Computed values

Within GGA-PBEsol, YScInN3 (P3m1, trigonal) (remark: without LO-TO splitting) is found to have a highest-frequency Γ mode without LO–TO splitting of 587 1/cm.